DFT results

gaseous Nb(O)Me⁻ (quartet, anion of: methyloxoniobium) was studied in B2GP-PLYP-D3(BJ)//ωB97X-D3(BJ) (remark: the doublet is spin-contaminated, so the true gap may differ much; a ground state's spin is unsure), where its change in electronic energy from quartet to doublet equals -0.01 eV.

Within r²SCAN-D4//ωB97X-D3(BJ), gaseous B(CO) (name: carbonylboron) is found to have a change in electronic energy from quartet to doublet of 0.62 eV.

gaseous MoH2F2⁻ (quartet, anion of: difluorodihydridomolybdenum) was studied in B2GP-PLYP-D3(BJ)//ωB97X-D3(BJ) (remark: a ground state's spin is unsure), where its change in electronic energy from quartet to doublet equals 0.17 eV.

gaseous Co(acac)⁺ (quartet, cation of: (acetylacetonato)cobalt) was studied in ωB97M-V//ωB97X-D3(BJ), where its change in electronic energy from quartet to doublet equals 0.49 eV.

gaseous Fe(allyl)2⁻ (quartet, anion of: bis(allyl)iron) was studied in B2GP-PLYP-D3(BJ)//ωB97X-D3(BJ) (remark: a ground state's spin is unsure), where its change in electronic energy from quartet to doublet equals -0.04 eV.

Within B2GP-PLYP-D3(BJ)//ωB97X-D3(BJ), gaseous Mo(EtCp)2⁺ (quartet, cation of: bis(ethylcyclopentadienyl)molybdenum) is found to have a change in electronic energy from quartet to doublet of 0.09 eV.

Within r²SCAN-D4//ωB97X-D3(BJ), gaseous NiOF (name: fluorooxonickel) (remark: the doublet is spin-contaminated, so the true gap may differ much) is found to have a change in electronic energy from quartet to doublet of 0.56 eV.

Within ωB97M-V//ωB97X-D3(BJ), gaseous NiS⁺ (quartet, cation of: nickel monosulfide) (remark: the doublet is spin-contaminated, so the true gap may differ much) is found to have a change in electronic energy from quartet to doublet of 0.18 eV.

Within ωB97M-V//ωB97X-D3(BJ), gaseous FeF2(CO)2⁻ (quartet, anion of: dicarbonyldifluoroiron) (remark: a ground state's spin is unsure; spin-contaminated) is found to have a change in electronic energy from quartet to doublet of 0.35 eV.

Within B2GP-PLYP-D3(BJ)//ωB97X-D3(BJ), gaseous WCp(CO)2 (name: dicarbonyl(cyclopentadienyl)tungsten) (remark: a ground state's spin is unsure) is found to have a change in electronic energy from quartet to doublet of -0.10 eV.

gaseous RuF2⁺ (quartet, cation of: ruthenium difluoride) was studied in r²SCAN-D4//ωB97X-D3(BJ) (remark: the doublet is spin-contaminated, so the true gap may differ much), where its change in electronic energy from quartet to doublet equals 0.50 eV.

gaseous Ta(OH)⁺ (quartet, cation of: hydroxotantalum) was studied in r²SCAN-D4//ωB97X-D3(BJ) (remark: the doublet is spin-contaminated, so the true gap may differ much; a ground state's spin is unsure), where its change in electronic energy from quartet to doublet equals 0.23 eV.

Within B2GP-PLYP-D3(BJ)//ωB97X-D3(BJ), gaseous NiO⁺ (quartet, cation of: nickel monoxide) (remark: the doublet is spin-contaminated, so the true gap may differ much) is found to have a change in electronic energy from quartet to doublet of 0.46 eV.

gaseous WCl4⁻ (quartet, anion of: tungsten tetrachloride) was studied in r²SCAN-D4//ωB97X-D3(BJ) (remark: the doublet is spin-contaminated, so the true gap may differ much), where its change in electronic energy from quartet to doublet equals 0.24 eV.

gaseous Ti(NH2) (name: amidotitanium) was studied in ωB97M-V//ωB97X-D3(BJ) (remark: the doublet is spin-contaminated, so the true gap may differ much), where its change in electronic energy from quartet to doublet equals 0.16 eV.

Within PBE0-D3(BJ)//ωB97X-D3(BJ), gaseous WCl2Br2⁻ (quartet, anion of: dibromodichlorotungsten) (remark: the doublet is spin-contaminated, so the true gap may differ much) is found to have a change in electronic energy from quartet to doublet of 0.36 eV.